Simulation summary

rev-vdW-DF2 gives the transition state for diffusion of H into the TiN(100) surface (H coverage 1.4 atoms/nm², between the most stable subsurface sites at depths of up to 2.15 Å and 2.15–4.3 Å) a lower frequency of the two H modes orthogonal to the reaction coordinate in a rigid host of 1746 cm⁻¹ and a vibrational wavenumber of H in the frozen host (upper of two modes normal to the path) of 2696 cm⁻¹.